Calculated properties

Compound	Case	Functional	Remark	Result
bare α-Al2O3(0001)	ordered monolayer of the phosphonic acid C6H6F9O3P (R-PO(OH)2 → RPO3H* + H*, R = 1H,1H,2H,2H-perfluorohexyl, H* on a surface anion), 2.04 molecules per nm², 2 per cell	optB88-vdW on rev-vdW-DF2 geometries	not checked against measurements; protons moved, so the layer isn't quite the equation's product; includes a rearrangement of the surface	ΔE_rxn per molecule (vs uncoated surface + gas, negative if favourable) -4.96 eV
bare Cu(111) substrate	ordered monolayer of the alcohol C18H38O (R-OH → RO* + ½ H2, R = octadecyl), 5.21 molecules/nm², 2 per cell	BEEF-vdW on rev-vdW-DF2 geometries	not checked against measurements	ΔE_rxn per molecule (vs uncoated surface + gas, negative if favourable) -0.74 eV; substrate work function before coating 4.99 eV
bare wurtzite ZnO(10-10)	ordered monolayer of the phosphonic acid C18H39O3P (R-PO(OH)2 → RPO3H* + H*, R = octadecyl, H* on a surface anion), 3.98 molecules/nm², 2 per cell	r²SCAN+rVV10 on rev-vdW-DF2 geometries	not checked against measurements; a proton has passed between the heads, so the equation gives their average form	ΔE_rxn per molecule (vs uncoated surface + gas, negative if favourable) -4.56 eV
clean monoclinic WO3(001)	ordered monolayer of the thiol C11H24S (R-SH → RS* + H*, R = undecyl, H* on a surface anion), 3.69 molecules/nm², 2 per cell	rev-vdW-DF2	not checked against measurements; protons moved, so the layer isn't quite the equation's product	ΔE_rxn per molecule (vs uncoated surface + gas, negative if favourable) -1.77 eV; ΔE_rxn per unit area (vs uncoated surface + gas, negative if exothermic) -6.5 eV/nm²